Crystal; Symmetry; Functional; Bulk modulus [GPa]
BiNaSeTe; #160; PBEsol; 33
CdBa2H6; #225; PBEsol+D3(BJ); 43